## ordered W$_{1.5}$Mo$_{0.5}$TaAl [Pm]
RPA@r2SCAN results
E$_{form}$: -0.15 eV atom⁻¹

## CaSnCl$_4$ [C2/m]
rev-vdW-DF2 results
E$_{form}$: -1.86 eV atom⁻¹